ordered Ti0.5Zr0.5O2 [P-4m2], fixed HfZrO4 cell / DFT (PBE) / mean NN distance 2.018 Å / average of the 4 shortest interatomic distances from the Ti site 1.993 Å
PbSiO4 [Cmmm], fixed HfSiO4 cell / DFT (PBEsol) / mean NN distance 1.815 Å / average of the 6 shortest interatomic distances from the Pb site 2.092 Å
Ga6AlAs6Sb [Cm], +1.6% biaxial strain in the (001) plane, other dimensions held / DFT (PBEsol) / mean NN distance 2.495 Å / shortest bond length from Ga to its first coordination sphere 2.482 Å / maximum distance from Ga to its first-shell neighbors 2.646 Å
WCrO6 [Cmm2], +1.8% shear strain between [010] and [001] / DFT (PBE) / mean NN distance 1.718 Å / shortest bond length from W to its first coordination sphere 1.774 Å / maximum distance from W to its first-shell neighbors 2.162 Å
CdPbTe2 [P3m1], fixed CdHgTe2 cell / r2SCAN meta-GGA / mean NN distance 2.793 Å / average of the 4 shortest interatomic distances from the Pb site 2.987 Å
Ag2AlBC2 [P-6m2], fixed Na2AlBC2 cell / DFT (PBEsol) / mean NN distance 2.137 Å / average of the 18 shortest interatomic distances from the Ag site 2.941 Å
hafnium germanate (HfGeO4) [Cmmm], (010) in-plane biaxial strain of -2.4%, no out-of-plane cell relaxation / DFT (PBEsol) / mean NN distance 1.893 Å / shortest bond length from Ge to its first coordination sphere 1.832 Å / maximum distance from Ge to its first-shell neighbors 1.931 Å
Ta3VO10 [Pm], (001) in-plane biaxial strain of +1.6%, no out-of-plane cell relaxation / r2SCAN meta-GGA / mean NN distance 1.848 Å / shortest bond length from V to its first coordination sphere 1.601 Å / maximum distance from V to its first-shell neighbors 1.759 Å
ordered Nb0.5Ta0.5C [P4/mmm], fixed ZrTaC2 cell / r2SCAN meta-GGA / mean NN distance 2.284 Å / average of the 6 shortest interatomic distances from the Nb site 2.289 Å
TiSi3O8 [P-4m2], +2% axial strain along [001] at fixed cross-section / r2SCAN meta-GGA / mean NN distance 1.636 Å / shortest bond length from Ti to its first coordination sphere 1.801 Å / maximum distance from Ti to its first-shell neighbors 1.801 Å
NiIBr, sheet, biaxial in-plane strain ε = +1% / DFT (PBEsol) / mean NN distance 2.590 Å / out-of-plane distance between the outermost atoms 2.829 Å / shortest bond length from I to its first coordination sphere 2.652 Å / maximum distance from I to its first-shell neighbors 2.652 Å
HfSnS4 [P3m1], +0.75% shear strain between [1-100] and [11-20] / r²SCAN+D3(BJ) / mean NN distance 2.546 Å / shortest bond length from S to its first coordination sphere 2.534 Å / maximum distance from S to its first-shell neighbors 2.568 Å
Sc2Sb2SeS3Te2, sheet / DFT (PBEsol) / mean NN distance 2.664 Å / out-of-plane distance between the outermost atoms 6.809 Å / length of lattice vector a 7.905 Å / b-axis length 13.69 Å / average distance from the Sc site to its first coordination shell 2.684 Å
Na2TaNbO6 [P4/mmm], -4.5% uniaxial strain along [100], other dimensions held / DFT (PBEsol) / mean NN distance 2.085 Å / shortest bond length from Nb to its first coordination sphere 1.884 Å / maximum distance from Nb to its first-shell neighbors 1.973 Å
chromium oxide bromide (CrOBr), sheet / DFT (PBEsol) / mean NN distance 2.126 Å / out-of-plane distance between the outermost atoms 5.316 Å / length of lattice vector a 3.254 Å / b-axis length 3.832 Å / average of the 2 shortest interatomic distances from the Br site 2.450 Å
molybdenum(IV) selenide (MoSe2) [R3m], fixed MoS2 cell / rev-vdW-DF2 / mean NN distance 2.500 Å / average of the 3 shortest interatomic distances from the Se site 2.501 Å
ScInSi2O7 [C2], +0.75% shear deformation between [010] and [001] / DFT (PBEsol) / mean NN distance 1.719 Å / shortest bond length from O to its first coordination sphere 1.621 Å / maximum distance from O to its first-shell neighbors 1.648 Å
Ti2SiGeO8 [Immm], +1.5% biaxial strain in the (001) plane, other dimensions held / r2SCAN meta-GGA / mean NN distance 1.865 Å / shortest bond length from Ge to its first coordination sphere 1.906 Å / maximum distance from Ge to its first-shell neighbors 1.924 Å
ZrS2, sheet, +1.5% uniaxial strain along a shortest lattice vector, other dimensions held / DFT-LDA / mean NN distance 2.527 Å / out-of-plane distance between the outermost atoms 2.854 Å / shortest bond length from Zr to its first coordination sphere 2.527 Å / maximum distance from Zr to its first-shell neighbors 2.537 Å
ordered Cd0.5Zn0.5S [P-4m2], fixed CdZnSe2 cell / DFT (PBEsol) / mean NN distance 2.496 Å / average of the 4 shortest interatomic distances from the S site 2.536 Å
CaCdCl4, sheet / DFT (PBEsol) / mean NN distance 2.652 Å / out-of-plane distance between the outermost atoms 2.880 Å / length of lattice vector a 3.937 Å / b-axis length 6.777 Å / average of the 6 shortest interatomic distances from the Cd site 2.644 Å
Ta4MnS8 [P6_3/mmc], (0001) in-plane biaxial strain of +2.4%, no out-of-plane cell relaxation / DFT (PBE) / mean NN distance 2.497 Å / shortest bond length from S to its first coordination sphere 2.471 Å / maximum distance from S to its first-shell neighbors 2.543 Å
ordered Hg0.5Zn0.5S [P3m1], (0001) in-plane biaxial strain of +1.6%, no out-of-plane cell relaxation / DFT-LDA / mean NN distance 2.385 Å / shortest bond length from Hg to its first coordination sphere 2.498 Å / maximum distance from Hg to its first-shell neighbors 2.518 Å
kappa-Co3AlC [Pm-3m], +3% shear strain between [110] and [001] / DFT (PBEsol) / mean NN distance 1.987 Å / shortest bond length from C to its first coordination sphere 1.840 Å / maximum distance from C to its first-shell neighbors 1.840 Å
rutile titanium(IV) oxide [P4_2/mnm], +1.8% shear deformation between [110] and [001] / DFT (PBEsol) / mean NN distance 1.943 Å / shortest bond length from Ti to its first coordination sphere 1.939 Å / maximum distance from Ti to its first-shell neighbors 1.979 Å
indium(II) telluride (InTe) [P6_3/mmc], fixed InSe cell / PBE+D3(BJ) / mean NN distance 2.724 Å / average of the 3 shortest interatomic distances from the Te site 2.771 Å
Mo2Te3S, sheet, +1.2% biaxial strain in its plane / r2SCAN meta-GGA / mean NN distance 2.574 Å / out-of-plane distance between the outermost atoms 3.699 Å / shortest bond length from S to its first coordination sphere 2.412 Å / maximum distance from S to its first-shell neighbors 2.443 Å
MoWP2Cl2 [P-6m2], fixed MoWP2Br2 cell / PBE+D3(BJ) / mean NN distance 2.489 Å / average of the 3 shortest interatomic distances from the Cl site 2.517 Å
hafnium silicon telluride (HfSiTe), sheet, biaxial in-plane strain ε = +1% / r2SCAN meta-GGA / mean NN distance 2.777 Å / out-of-plane distance between the outermost atoms 6.911 Å / shortest bond length from Hf to its first coordination sphere 2.782 Å / maximum distance from Hf to its first-shell neighbors 2.944 Å
P2O3, sheet / DFT (PBEsol) / mean NN distance 1.632 Å / out-of-plane distance between the outermost atoms 1.992 Å / length of lattice vector a 4.393 Å / b-axis length 7.553 Å / average of the 3 shortest interatomic distances from the P site 1.651 Å
zinc-blende gallium(III) antimonide, fixed AlSb cell / DFT (PBE) / mean NN distance 2.695 Å / average of the 4 shortest interatomic distances from the Ga site 2.695 Å
iron diiodide (FeI2), sheet, biaxial in-plane strain ε = +2.4% / DFT (PBE) / mean NN distance 2.857 Å / out-of-plane distance between the outermost atoms 3.155 Å / shortest bond length from I to its first coordination sphere 2.857 Å / maximum distance from I to its first-shell neighbors 2.857 Å